Simulation summary

r2SCAN+rVV10 gives polar orthorhombic (Pca21) ZrO2 with Mg on 3.12% of the cation sites and compensating vacancies on 1.56% of the O sites ((001) film at +2% biaxial strain, one quasi-random Zr31MgO63 cell, uniform polarization reversal with oxygen crossing the cation planes, through Pbcm) a cell volume per cation at the saddle point of 33.81 Å³ and a calculated energy band gap (at the transition state) of 3.51 eV. r2SCAN+rVV10 predicts that tetragonal (P42/nmc) ZrO2 with Ti on 6.25% of the cation sites (clamped to the polar phase's (001) plane at -1% biaxial strain, in its own lowest orientation, one quasi-random Zr30Ti2O64 cell) has an average volume per cation of 33.12 Å³ and a half the trace of the in-plane stress tensor (tensile positive) of -3.8 GPa. r2SCAN+rVV10 predicts that ZrO2 in the polar orthorhombic Pca2_1 structure with Al replacing 6.25% and Ge replacing 3.12% of the cations, charge-balanced by vacancies on 1.56% of the O sites (stress-free, one quasi-random Zr29Al2GeO63 cell) (remark: the polar phase is strongly distorted) has an average volume per cation of 33.48 Å³ and a mean displacement of the anions along the polar axis from the cubic fluorite positions of 0.193 Å. r2SCAN+rVV10 predicts that Co-doped Pbcn HfO2 (9.38 cat.% Co) with compensating O vacancies on 4.69% of O sites (stress-free, one quasi-random Hf29Co3O61 cell) has an average volume per cation of 36.20 Å³ and a total magnetization of the cell, spin only, initialized ferromagnetically of 9 μ_B. r2SCAN+rVV10 predicts that In-substituted wurtzite Al0.75Sc0.25N (12.5% cation-site substitution) (stress-free, one quasi-random Al30Sc12In6N48 cell, lowest unconstrained path found for polarization reversal in 48 formula units) has a cell volume per cation at the saddle point of 23.92 Å³, a c/a ratio at the transition state of 1.555 and a calculated energy band gap (at the transition state) of 3.01 eV. r2SCAN+rVV10 predicts that B-substituted wurtzite Al0.67Sc0.33N (8.33% cation-site substitution) ((0001) film at -2% biaxial strain, one quasi-random Al28Sc16B4N48 cell, uniform polarization reversal through the layered hexagonal structure) has a cell volume per cation at the saddle point of 20.25 Å³, a c/a ratio at the transition state of 1.454 and a calculated energy band gap (at the transition state) of 1.88 eV. r2SCAN+rVV10 gives ZrO2 (Pca2₁) doped with Ce at 12.5% of the cation sublattice ((001) film at 0% biaxial strain, one quasi-random Zr28Ce4O64 cell) an average volume per cation of 34.87 Å³, a mean displacement of the anions along the polar axis from the cubic fluorite positions of 0.263 Å and a half the trace of the in-plane stress tensor (tensile positive) of 0.0 GPa. r2SCAN+rVV10 predicts that rock salt AlN with In on 25% of the cation sites (stress-free, one quasi-random Al36In12N48 cell) has an average volume per cation of 18.81 Å³. r2SCAN+rVV10 predicts that wurtzite Al0.75Sc0.25N with La on 8.33% of the cation sites (stress-free, one quasi-random Al32Sc12La4N48 cell) has an average volume per cation of 23.90 Å³, a unit-cell c/a ratio of 1.547 and a mean u parameter of 0.3932. r2SCAN+rVV10 gives polar orthorhombic (Pca21) Hf0.5Zr0.5O2 with Sm on 6.25% of the cation sites and compensating vacancies on 1.56% of the O sites (stress-free, one quasi-random Hf15Zr15Sm2O63 cell, uniform polarization reversal with oxygen crossing the cation planes, through Pbcm) (remark: 4f levels left out) a cell volume per cation at the saddle point of 33.29 Å³ and a calculated energy band gap (at the transition state) of 3.90 eV. r2SCAN+rVV10 predicts that polar orthorhombic (Pca21) Hf0.5Zr0.5O2 with Ge on 9.38% of the cation sites (stress-free, one quasi-random Zr15Hf14Ge3O64 cell) has an average volume per cation of 33.38 Å³ and a mean displacement of the anions along the polar axis from the cubic fluorite positions of 0.212 Å. r2SCAN+rVV10 predicts that Hf0.5Zr0.5O2 in the polar orthorhombic Pca2_1 structure with Ga replacing 3.12% and Sc replacing 3.12% of the cations, charge-balanced by vacancies on 1.56% of the O sites (stress-free, one quasi-random Hf15Zr15GaScO63 cell, uniform polarization reversal with the polar and spacer layers swapping roles) (remark: the band's highest image may be no saddle; another path to the same state is lower) has a cell volume per cation at the saddle point of 36.34 Å³ and a calculated energy band gap (at the transition state) of 3.97 eV. r2SCAN+rVV10 predicts that polar orthorhombic ZrO2 (space group Pca2_1) with 3.12% of the cations replaced by Al and 1.56% of the anions replaced by F (stress-free, one quasi-random Zr31AlO63F cell) has an average volume per cation of 33.83 Å³ and a mean displacement of the anions along the polar axis from the cubic fluorite positions of 0.269 Å. r2SCAN+rVV10 gives Ti-doped antipolar orthorhombic Pbca Hf0.5Zr0.5O2 with 6.25% of the cation sites occupied by Ti (clamped to the polar phase's (001) plane at -1% biaxial strain, in its own lowest orientation, one quasi-random Hf15Zr15Ti2O64 cell) an average volume per cation of 32.69 Å³ and a half the trace of the in-plane stress tensor (tensile positive) of -2.8 GPa. r2SCAN+rVV10 predicts that rock-salt GaN co-doped with 4.17 at.% Mg and 2.08 at.% Nb (cation basis) (stress-free, one quasi-random Ga45Mg2NbN48 cell) has an average volume per cation of 18.81 Å³. r2SCAN+rVV10 gives P21/c HfO2 with 6.25% of the cations replaced by Ti (clamped to the polar phase's (111) plane at -2% biaxial strain, in its own lowest orientation, one quasi-random Hf30Ti2O64 cell) (remark: the monoclinic phase is strongly distorted) an average volume per cation of 33.88 Å³ and a half the trace of the in-plane stress tensor (tensile positive) of -4.0 GPa.